Computed values

Q: What does HSE06 give for rhombohedral CsC$_2$N$_2$Br (R$\bar{3}$m, No. 166) (remark: doubtful)?
A: The harmonic average of the effective mass of holes over crystal directions is 4.857 m0.

Q: What does PBEsol give for tetragonal Cs4OBrI (I4mm, no. 107) (remark: doubtful)?
A: The harmonic average of the effective mass of holes over crystal directions is 0.989 m0.

Task: estimate the r2SCAN+rVV10 result for RbMgBiCl6 (P312) (remark: doubtful).
Answer: harmonic average of the effective mass of holes over crystal directions 6.319 m0

Task: estimate the BLYP result for monoclinic Cs$_2$PbZn$_2$O$_4$ (C2/m, No. 12).
Answer: harmonic average of the effective mass of holes over crystal directions 2.345 m0

Q: What does GFN1-xTB (tight binding) give for orthorhombic ordered Ge$_{0.2}$Si$_{0.8}$C (Imm2, No. 44) (remark: doubtful)?
A: The harmonic average of the effective mass of holes over crystal directions is 0.715 m0.

Q: What does r2SCAN+D3(BJ) give for rhombohedral BaSrTe$_2$O$_8$ (R$\bar{3}$, No. 148) (remark: doubtful)?
A: The harmonic average of the effective mass of holes over crystal directions is 3.258 m0.

Task: estimate the optPBE-vdW result for Zn2AsBr (I-42d).
Answer: harmonic average of the effective mass of holes over crystal directions 0.794 m0, modulus of rigidity (Hill average) 12.62 GPa, Young's modulus E in the Hill approximation 33.81 GPa, single-crystal elastic constant C11 43.94 GPa and single-crystal elastic constant C12 29.70 GPa

Task: estimate the PBEsol result for Rb2TiCl2Br4 (C2/m) (remark: doubtful).
Answer: harmonic average of the effective mass of holes over crystal directions 1.718 m0

Q: What does vdW-DF2 give for SnSc4S7 (P-3m1)?
A: The harmonic average of the effective mass of holes over crystal directions is 1.143 m0.

Q: What does LDA give for rhombohedral CdSnS$_3$ (R$\bar{3}$, No. 148)?
A: The harmonic average of the effective mass of holes over crystal directions is 0.763 m0, the modulus of rigidity (Hill average) is 18.21 GPa, the Young's modulus E in the Hill approximation is 50.43 GPa, the single-crystal elastic constant C11 is 131.9 GPa and the single-crystal elastic constant C12 is 72.44 GPa.

Q: What does r2SCAN give for K2OsO2Br3Cl (Fmm2) (remark: doubtful)?
A: The harmonic average of the effective mass of holes over crystal directions is 2.123 m0.

Q: What does r2SCAN give for cubic Ti$_4$Ni$_3$PtGe$_4$ (P$\bar{4}$3m, No. 215)?
A: The harmonic average of the effective mass of holes over crystal directions is 0.739 m0, the modulus of rigidity (Hill average) is 84.03 GPa, the Young's modulus E in the Hill approximation is 214.6 GPa, the maximum zone-centre vibrational frequency of the computational cell is 314.1 cm⁻¹, the excess enthalpy over a mechanical mixture of F$\bar{4}$3m TiPtGe and F$\bar{4}$3m TiNiGe is 19.01 meV per atom and the isotropic Poisson ratio (VRH) is 0.277.